Calculated properties

Formula	System	Method	Remark	Result
Si nitride Si-N scission by HF (SiF3-NH2 cluster, aqueous phase)	3 further explicit waters, etchant at 1 mol/L, associative path	r2SCAN-D4/SMD//B3LYP-D4	this method missed its lab check; ωB97M-V's Si-N barriers are far below those from measured etch rates	largest free energy barrier at 25 °C measured from the reactants or any preceding minimum 67.9 kJ/mol; log₁₀(k_TST/s⁻¹) per bond (25 °C, [etchant] = 1 M) 0.9
aqueous cleavage of the Si-H bond of Si(AsH2)(SiH3)(OH)-H (a cluster model of silicon with arsenic) by water	3 further explicit waters, in pure water, associative path	PBE0-D3(BJ)/SMD//B3LYP-D4	this method missed its lab check	largest free energy barrier at 25 °C measured from the reactants or any preceding minimum 88.7 kJ/mol; log₁₀(k_TST/s⁻¹) per bond (pure H₂O, 25 °C) -2.7
the aqueous cleavage of the Si-N bond of Si(NH2)3-NHSi(NH2)3 (a cluster model of silicon nitride) by acid hydrolysis with H3O⁺	3 further explicit waters, etchant at 1 mol/L, associative path	ωB97M-V/SMD//B3LYP-D4	this method missed its lab check; probably overstates the barrier, as another protonated group would leave first; another path, with a much lower barrier, may be taken instead; ωB97M-V's Si-N barriers are far below those from measured etch rates	largest free energy barrier at 25 °C measured from the reactants or any preceding minimum 59.9 kJ/mol; log₁₀(k_TST/s⁻¹) per bond (25 °C, [etchant] = 1 M) 2.3
the aqueous cleavage of the Si-H bond of Si(SiH3)(SnH3)(OH)-H (a cluster model of SiGeSn) by OH⁻	3 further explicit waters, etchant at 1 mol/L, associative path	r2SCAN-D4/SMD//B3LYP-D4	this method missed its lab check	largest free energy barrier at 25 °C measured from the reactants or any preceding minimum 55.4 kJ/mol; log₁₀(k_TST/s⁻¹) per bond (25 °C, [etchant] = 1 M) 3.1
the aqueous cleavage of the In-N bond of In(OH)2(H2O)-NHIn(OH)2(H2O) (a cluster model of InN) by HF2⁻	3 further explicit waters, etchant at 1 mol/L, a path on which the metal first binds the new group	r2SCAN-D4/SMD//B3LYP-D4	this method missed its lab check; the metal has fewer neighbors than in many solids, so may react far more easily than its film; the metal may hold too few waters; ωB97M-V's barriers on metals are below measured ones; forms with a further bridge, which can be much lower, were left out	largest free energy barrier at 25 °C measured from the reactants or any preceding minimum 71.1 kJ/mol; log₁₀(k_TST/s⁻¹) per bond (25 °C, [etchant] = 1 M) 0.3
Si–H cleavage reaction of SiF3-H with HF2⁻ in water	3 further explicit waters, etchant at 1 mol/L, associative path	DLPNO-CCSD(T)/CBS//B3LYP-D4 plus ωB97M-V/SMD solvation	this method missed its lab check; rough, as its top isn't a saddle	largest free energy barrier at 25 °C measured from the reactants or any preceding minimum 32.0 kJ/mol; log₁₀(k_TST/s⁻¹) per bond (25 °C, [etchant] = 1 M) 7.2
aqueous oxidation of the Si-Si bond of SiH(OSiH3)(SiH3)-SiH3 (a cluster model of silicon's native oxide) by H2O2	3 further explicit waters, etchant at 1 mol/L, multistep oxidation	ωB97M-V/C-PCM//B3LYP-D4	this method missed its lab check	largest free energy barrier at 25 °C measured from the reactants or any preceding minimum 100.9 kJ/mol; log₁₀(k_TST/s⁻¹) per bond (25 °C, [etchant] = 1 M) -4.9
cleavage of the Si-H bond in SiF3-H by aqueous F⁻	3 further explicit waters, etchant at 1 mol/L, an alternative to the lowest path found, associative path	DLPNO-CCSD(T)/CBS//B3LYP-D4 plus ωB97M-V/SMD solvation	this method missed its lab check; rough, as a constrained structure stands in for a saddle	largest free energy barrier at 25 °C measured from the reactants or any preceding minimum 91.9 kJ/mol